Simulation summary

formula; case; theory; remark; result
C2H2* → 2 CH* on Si-terminated Mo5Si3(110); -; RPBE//rev-vdW-DF2; not checked against measurements; surface reaction energy ΔE, each adsorbate in its own cell 0.17 eV
splitting of chemisorbed TaBr3 into adsorbed TaBr2 and a bromine adatom on Si-terminated TaSi2(10-12); -; optB88-vdW//rev-vdW-DF2; "this method puts whole depositions too far uphill; the surface itself rearranges"; surface reaction energy ΔE, each adsorbate in its own cell -0.02 eV
reaction Ru(C6H6)(tmm)* → Ru(CH2C(CH)CH2)(C6H6)* + H* on Ru(0001); tmm: trimethylenemethane; rev-vdW-DF2; this method puts whole depositions too far uphill; surface reaction energy ΔE, each adsorbate in its own cell -2.59 eV
SiO2(101) surface in the α-cristobalite phase with a silanol number of 4.9 OH/nm² (single silanols); "etch step (*O)3Zr(OH) + HF(g) + H2O(g) → (*O)3ZrF + H2O(g) + H2O(g) (HF replacing OH, with H2O as the proton's relay; Zr in place of the reacting Si atom), 1.63 nm² supercell"; HSE06-D3(BJ)//r²SCAN+rVV10; not checked against measurements; "net energy change from isolated reactants to isolated products -0.51 eV; final-state energy relative to the separated reactants (products still adsorbed) -1.58 eV; E(both gaseous products desorbed) − E(both adsorbed) 1.07 eV"
Si(111) covered by 1 ML H (one per top Si atom); etch step (*Si)SiF3 → *SiF + SiF2(g) (SiF2 leaving), surface unit cell of 1.15 nm²; r²SCAN+rVV10; not checked against measurements; reaction energy with the adsorbed products as the final state 2.12 eV
reaction Zr(CH3)* → Zr(CH2)* + H* on Si-terminated ZrSi2(021) (axes c < a < b); -; RPBE//rev-vdW-DF2; this method puts whole depositions too far uphill; surface reaction energy ΔE, each adsorbate in its own cell 0.35 eV
elementary step *MoCl5 + *AlH2 → *MoCl4 + *AlH2Cl on the Mo(110) surface; -; r²SCAN+rVV10//rev-vdW-DF2; this method puts whole depositions too far uphill; surface reaction energy ΔE, each adsorbate in its own cell -1.12 eV
the reaction SiFCH3* → CH3* + SiF* on Ru/Si-terminated CsCl-type RuSi(110); -; rev-vdW-DF2; not checked against measurements; surface reaction energy ΔE, each adsorbate in its own cell 0.77 eV
CH2NH2_ad → CHNH2_ad + H_ad on RhSi(011) (MnP-type, Si-terminated, axes b < a < c); -; RPBE//rev-vdW-DF2; not checked against measurements; surface reaction energy ΔE, each adsorbate in its own cell 0.35 eV
alpha-AlF3 (01-12), 6-fold coordinated site; "ligand transfer F* + SiCl4 → Cl* + SiFCl3, which hands Cl to a top Al atom (originally bonded to 6 F; already with 1 Cl in place of as many F), surface unit cell of 1.92 nm²"; HSE06-D3(BJ)//r²SCAN+rVV10; "not checked against measurements; the product has a lower form"; "energy of reaction between the separated reactants and the separated products 1.59 eV; ΔE_des of the gaseous product 1.20 eV"
the reaction (Cp)* → CHCHCHCHCH* on Rh(111) precovered with 4.0 CO per nm²; 1.01 nm² cell; optB88-vdW//rev-vdW-DF2; not checked against measurements; surface reaction energy ΔE, each adsorbate in its own cell 0.57 eV
reaction MoH2(Cp)* → MoH(Cp)* + H* on Si-terminated hexagonal MoSi2(10-11); -; RPBE//rev-vdW-DF2; this method puts whole depositions too far uphill; surface reaction energy ΔE, each adsorbate in its own cell -0.21 eV